Calculated properties

1. amorphous InGaZnO4 of low density (5.53 g/cm³), O atom (bonded to 2 Ga and 1 Zn; 2.55 Å from the defect) at an O vacancy (charge +2; the missing O was bonded to 1 Ga and 2 Zn; nearest metals Zn at 2.3 Å, Ga at 2.3 Å, Ga at 3.0 Å, Zn at 3.2 Å and Ga at 3.8 Å): HSE06 on r2SCAN geometries (remark: such values missed their lab check; a learned potential made the glass; includes a lasting rearrangement of the glass; the sign means little, as η is near 1) quadrupole coupling C_Q of ¹⁷O 4.67 MHz
2. amorphous In-Ga-Zn oxide (In:Ga:Zn = 2:2:1), O atom (bonded to 2 In and 2 Zn at 2.04 to 2.15 Å), defect-free, quenched sample 5: HSE06 on r2SCAN geometries (remark: such values missed their lab check; a learned potential made the glass) quadrupole coupling C_Q of ¹⁷O 4.21 MHz
3. amorphous In-Zn mixed oxide with a molar In-to-Zn ratio of 2:1, O atom (bonded to 3 In and 1 Zn; 2.99 Å from the defect) at an O vacancy holding one H (charge -1; as H on metal; the missing O was bonded to 3 In; nearest metals In at 1.5 Å, In at 2.1 Å, In at 2.4 Å, Zn at 2.4 Å and In at 3.6 Å): LAK on r2SCAN geometries (remark: such values missed their lab check; a learned potential made the glass; it may ionize in a larger cell; metals trap two of the electrons, and in HSE06 such forms are almost never as stable as charge +1; includes a lasting rearrangement of the glass) quadrupole coupling C_Q of ¹⁷O 2.10 MHz
4. amorphous In-Ga-Zn oxide (In:Ga:Zn = 3:1:2), O atom (bonded to 1 In, 1 Ga and 1 Zn; 2.71 Å from the defect) at an O vacancy holding one H (charge -1; as H on metal; the missing O was bonded to 1 In, 1 Ga and 2 Zn; nearest metals Zn at 1.9 Å, Ga at 1.9 Å, Zn at 2.4 Å, In at 3.2 Å and Ga at 3.4 Å): LAK on r2SCAN geometries (remark: such values missed their lab check; a learned potential made the glass; it may ionize in a larger cell; metals trap two of the electrons, and in HSE06 such forms are almost never as stable as charge +1) quadrupole coupling C_Q of ¹⁷O 5.18 MHz
5. amorphous In-Ga mixed oxide with a molar In-to-Ga ratio of 1:2, O atom (bonded to 1 In and 2 Ga; 3.17 Å from the defect) at an O vacancy (charge 0; the missing O was bonded to 1 In and 2 Ga; nearest metals Ga at 1.6 Å, Ga at 1.7 Å, In at 2.2 Å, In at 3.3 Å and Ga at 3.5 Å): LAK on r2SCAN geometries (remark: such values missed their lab check; a learned potential made the glass) quadrupole coupling C_Q of ¹⁷O 5.51 MHz
6. amorphous In-Ga mixed oxide with a molar In-to-Ga ratio of 1:5, O atom (bonded to 2 In and 1 Ga; 3.50 Å from the defect) at an O vacancy (charge 0; the missing O was bonded to 1 In and 3 Ga; nearest metals Ga at 1.3 Å, In at 2.2 Å, Ga at 2.4 Å, Ga at 3.0 Å and In at 3.5 Å): DFT (r2SCAN) (remark: such values missed their lab check; a learned potential made the glass) quadrupole coupling C_Q of ¹⁷O 4.51 MHz, field-gradient asymmetry η 0.52
7. amorphous In-Ga oxide (In:Ga = 1:1), O atom (bonded to 3 In and 1 Ga; 3.19 Å from the defect) at an O vacancy holding two H (charge +2; as one H on metal and a hydroxyl; the missing O was bonded to 1 In and 2 Ga; nearest metals In at 2.0 Å, Ga at 2.2 Å, Ga at 2.2 Å, Ga at 3.2 Å and In at 3.3 Å): HSE06 on r2SCAN geometries (remark: such values missed their lab check; a learned potential made the glass; the structure isn't a minimum in HSE06) quadrupole coupling C_Q of ¹⁷O -2.23 MHz
8. amorphous phase of In-Ga-Zn-O with 2:3:1 cation stoichiometry, O atom (bonded to 1 In, 1 Ga and 1 Zn at 1.89 to 2.08 Å), quenched, defect-free, sample ID 2: DFT (r2SCAN) (remark: such values missed their lab check; a learned potential made the glass) quadrupole coupling C_Q of ¹⁷O 5.45 MHz, field-gradient asymmetry η 0.36